Simulation summary

Calculations on Cu$_2$AlGaBr$_8$ (space group C2) with r2SCAN yield a CBM effective mass of 0.53 mₑ.
With SevenNet-l3i5+D3(BJ) (machine-learned potential), we obtain for La4OSSe4 (space group Amm2) a shear modulus (VRH average) of 27.14 GPa, an aggregate Young's modulus Y (VRH) of 72.14 GPa, a highest zone-center phonon frequency of the computed cell of 348.1 cm-1, a ν (Hill average) of 0.329, an isotropic aggregate V$_P$ of 4.236 km/s and a transverse wave speed c$_T$ in a polycrystalline solid of 2.138 km/s.
With HSE06, we obtain for lead on the zinc site (Pb$_{Zn}$) in LN-type zinc metatitanate (substituted fraction x = 1/8) a ΔE$_{sub}$ of 2.50 eV.
With PBEsol, we obtain for ErAl$_3$B$_4$O$_{12}$ (space group R32) a maximum local spin moment of 2.872 μ_B.
With PBEsol, we obtain for the (0001) tin surface (space group P6$_3$/mmc) (3.8-Å-thick slab passivated with hydrogen) an E$_{vac}$ − E$_{CBM}$ of 4.26 eV.
Calculations on Al4InGa3N8 (space group Cm) with r2SCAN yield a theoretical band gap of 2.30 eV.
With PET-OMat-S+D3(BJ) (machine-learned potential), we obtain for the (100) K$_2$NaNbSe$_4$ surface (space group I$\bar{4}$2m) (15.9 Å thin film) (remark: doubtful: the cells may differ in a second way, such as a distortion that only some of them made, so their differences needn't come from the stated change) a surface energy γ of 0.32 J/m2.
With r2SCAN, we obtain for the (110) NiAu$_2$Zn$_3$ surface (space group P4/mmm) (8.5 Å thin film) (remark: doubtful) an electronic DOS in a window of about ±0.2 eV centered on the Fermi energy of 0.387 states/eV per atom.
Calculations on a neutral Si-on-Cr antisite (site 2 of 2) in Cr5MnSi2 (space group P-4m2) (32-atom cell, from the pure elements) with PBEsol yield an E$_{form}$ of 0.74 eV.
Calculations on a (100) film of Pt4In (about 9 Å thick ({310} on the underlying cubic axes), with Ni for the outermost Pt) with PBEsol+SOC yield a net magnetization of 0.07 μB per atom.
Calculations on silver on the tin site (Ag$_{Sn}$) in Pb$_5$SnS$_5$Se (space group P3m1) (substituted fraction x = 1/4) with r2SCAN (remark: doubtful) yield a ΔE$_{sub}$ of 0.65 eV.
With r2SCAN, we obtain for antimony on the bismuth site (Sb$_{Bi}$) in Ba$_2$Au$_7$Bi (space group P$\bar{4}$m2) (substituted fraction x = 1/4) an electronic DOS in a window of about ±0.4 eV centered on the Fermi energy of 0.306 states/eV per atom.
With PBEsol+DMFT, we obtain for FeCo$_2$NiSe$_6$ (space group R3) a maximum dynamically screened moment of a d shell in the paramagnetic state of 0.629 μ_B and a highest instantaneous on-site magnetic moment of the d electrons of 1.817 μ_B.
With r2SCAN, we obtain for chlorine on the oxygen site (Cl$_{O}$) in LuAlB$_2$O$_6$ (space group R$\bar{3}$) (substituted fraction x = 1/24) a ΔE$_{sub}$ of 6.86 eV.
Calculations on Bi substituting for Ta in CuAl2-type Ta2Ni (space group I4/mcm) (1 in 16) with PBEsol yield a ΔE$_{sub}$ of 1.42 eV.
Calculations on cubic potassium hexabromorhenate(IV) with r2SCAN (remark: not the ground state) yield a K$_0$ of 16 GPa.